DFT results

[r2SCAN+rVV10] H2/Pd(111), clean surface, adsorbed as the whole molecule, 0.95 per square nanometre (remark: at best metastable, as a reacted form is lower in r2SCAN+rVV10): deformation energy of the surface = 0.03 eV, adsorbate strain energy (distortion/interaction analysis) = 0.20 eV, interaction energy of the deformed adsorbate and surface = -0.61 eV, nonlocal correlation contribution to the adsorption energy (dispersion) = -0.08 eV, ΔZPE of adsorption = 0.07 eV, highest harmonic wavenumber of the adsorbate = 2856 1/cm
[r2SCAN with a full core hole] a-InGaZnO (In:Ga:Zn = 1:3:6), O atom (neighbours Ga at 1.94 Å (which has 4 O), Zn at 2.00 Å (5 O), Zn at 2.03 Å (4 O), In at 2.17 Å (5 O); 2.52 Å from the defect) at an O vacancy (charge +2; the missing O was bonded to 1 In, 1 Ga and 2 Zn; nearest metals Ga at 2.2 Å, Zn at 2.2 Å, Zn at 2.3 Å, In at 2.5 Å and Zn at 2.9 Å), broadened by 1 eV, energy scale aligned to the experimental peak of ZnO (remark: not checked against measurements; a learned potential made the glass): O K-edge XAS peak cross-section (1st of 3 peaks) = 1.02 Mb, oxygen K-edge photoabsorption cross section at peak 2 of 3 = 1.03 Mb, σ_abs at the 3rd of 3 O K-edge peaks = 0.41 Mb
[hybrid DFT (HSE06)] cubic BAs (F-43m), interstitial Co, charge +1, 2 unpaired electrons (remark: from a small supercell, whose images affect the defect strongly): direction-independent on-site spring constant k of cobalt = 10.2 eV/Å²
[r2SCAN+rVV10] Ga- and P-codoped o-Hf0.5Zr0.5O2 (Pca2₁), Ga at 3.12% and P at 3.12% of the cation sublattice, no applied stress, Hf15Zr15GaPO64 quasirandom supercell (one configuration), homogeneous reversal via polar-spacer layer interchange (remark: not checked against measurements): ΔE between final and initial polarization states, E_final − E_initial, with dopants kept on their original sites = -9.1 meV per formula unit, P_sp (half the switching charge along c) = 44.0 μC/cm²
[r2SCAN on HSE06 geometries] w-aluminum nitride, complex of substitutional gallium on the aluminum site and an aluminum-site vacancy (Ga_Al–V_Al), charge 0, spin 3/2, about Cs symmetry, nucleus: Al with 4 N at 1.87 to 1.89 Å, 1.88 Å from the atom with the most spin, mean of 2 alike (remark: the isotropic part lacks core polarization): ²⁷Al isotropic hyperfine coupling constant = -7.55 MHz, ²⁷Al anisotropic hyperfine constant b (A∥ = a + 2b) = 0.39 MHz
[DFT (r2SCAN)] Mo2N (I41/amd), V migration by the interstitial mechanism (remark: not checked against measurements; the host's order may not be its lowest; the perfect host can distort, which makes this less sure; the ideal crystal is unstable in this method): solution energy at the highest saddle point, relative to bulk V = 4.72 eV
[DFT (r2SCAN)] polar orthorhombic (Pca21) Hf0.5Zr0.5O2 with Lu on 6.25% of the cation sites and compensating vacancies on 1.56% of the O sites, (001) film at +2% biaxial strain, one quasi-random Hf15Zr15Lu2O63 cell, uniform polarization reversal through the tetragonal structure (remark: not checked against measurements; the tetragonal structure is no minimum here, so the path may pass by others): ΔE between final and initial polarization states, E_final − E_initial, with dopants kept on their original sites = 9.8 meV per formula unit, P_sp (half the switching charge along c) = 40.1 μC/cm²
[DFT (r2SCAN)] Zr (P63/mmc), Na migration by the vacancy mechanism, on Zr's site, paired with a vacancy of Zr: Na magnetic moment in the lowest-energy configuration = 0 μ_B, ΔV_rel (ground state) = -7.7 Å³, shortest Na-Zr distance in the lowest-energy state = 3.15 angstrom
[PBE0-D3(BJ)//ωB97X-D3(BJ)] gas-phase silylation TaH3Cp2 + Si2H6 → TaH2(SiH3)Cp2 + SiH4 (remark: not checked against measurements): activation enthalpy at 298 K relative to the separated reactants on the singlet surface = 165.9 kJ mol⁻¹
[DFT (r2SCAN)] a-InGaZnO (In:Ga:Zn = 1:2:1), Zn atom (bonded to 4 O and 1 H; to 4 O without the defect; 2.09 Å from the defect) at interstitial H (charge -1; as H on metal; nearest metals Ga at 1.6 Å, Zn at 2.1 Å, In at 2.8 Å, Zn at 3.0 Å and Zn at 3.2 Å) (remark: not checked against measurements; a learned potential made the glass; usually not the lowest form at this charge; without the cell's charged background, about 0.2 eV higher per unit of positive charge; with the core hole its sign may differ): ΔE_B(Zn 1s, initial state) with respect to the pristine-film Zn average = 0.14 eV, initial-state ΔBE(Zn 1s) vs. the same atom without the defect = -0.08 eV
[hybrid DFT (HSE06)] diamond (carbon), substitutional nitrogen dopant (N_C), total magnetic moment 0 μB for q = +1 and 1 μB for q = 0 (remark: other motions may carry the capture; the carrier changes its orbital on the way; such barriers missed their lab check, and real ones can be far lower): Marcus barrier for conduction-band electron capture by the +1 charge state = 0.05 eV, Marcus barrier height for hole trapping at the defect with charge 0 = 0.84 eV
[RPBE] C transport along the Σ11 (113)/[1-10] symmetric tilt grain boundary in face-centred cubic Cu (remark: the same calculation in r2SCAN missed its lab check): E_m(C_i) along [1-10] = 1.11 eV, E_m(C_i) along [33-2] = 1.21 eV
[LAK ΔSCF on r2SCAN geometries] amorphous In-Zn oxide (In:Zn = 1:2), O atom (neighbours Zn at 1.89 Å (which has 4 O), Zn at 1.90 Å (4 O), In at 2.19 Å (5 O); 3.12 Å from the defect) at an O vacancy (charge 0; the missing O was bonded to 2 In and 2 Zn; nearest metals Zn at 1.5 Å, Zn at 1.6 Å, In at 2.3 Å, In at 2.6 Å and Zn at 2.9 Å) (remark: not checked against measurements; a learned potential made the glass): O 1s core-level binding energy shift relative to the O average in the defect-free film = -0.02 eV
[PBEsol on HSE06 geometries] monoclinic ZrO2 (P21/c), Ir on Zr's site, charge 0, spin 1/2, about C1 symmetry, nucleus: Zr with 7 O at 2.05 to 2.26 Å, 3.2 Å from the atom with the most spin (remark: hardly checked against measurements for such a metal; the isotropic part lacks core polarization): b(⁹¹Zr) (axial hf coupling, A∥ = a + 2b) = -1.80 MHz
[r2SCAN+rVV10] amorphous SiOCN containing 11 atomic percent hydrogen (modeled as Si40O40N18C10H14), reaction Si-N + CH3OH → Si-OCH3 + H-N of one molecule with one Si-N bond, at one 1.72 Å bond picked for a low transition state, with the attacked Si bonded to 1 O and 3 N, and the leaving N to 1 H and 2 Si at angles of 116° and 116° to the bond, in the product (remark: the glass is a bond-switching model; the attacked bond doesn't fully break): Bader charge on Si at the site of attack = 3.16 e, QTAIM charge of the leaving N atom = -1.71 e, net atomic charge of the molecule's O from Bader analysis = -1.38 e, net Bader charge on the transferring H = 0.48 e
[detailed balance with unit sticking on r2SCAN+rVV10//rev-vdW-DF2] CH3CHCH2(ads) on Ir(100) (remark: the same calculation in rev-vdW-DF2 missed its lab check on binding energies): log10 of the rate constant for desorption in s⁻¹ at 200 °C = -2.8, log10 of the rate constant for desorption in s⁻¹ at 300 °C = 0.7, log10 of the rate constant for desorption in s⁻¹ at 400 °C = 3.1